Q: What does r2SCAN give for Ca3LaAs3 (calcium lanthanum arsenide) (R3c)?
A: The total magnetic moment per atom is 0.00 Bohr magnetons per atom.

Task: estimate the r2SCAN result for OsSbP (Pmn21).
Answer: mean atomic volume 18.1 Å3/atom

Q: What does PBE give for Ag2YScO4 (silver yttrium scandium oxide) (Pnnm)?
A: The total magnetic moment per atom is 0.00 Bohr magnetons per atom.

Task: estimate the HSE06 result for K2CaPdF6 (R-3).
Answer: mean atomic volume 16.3 Å3/atom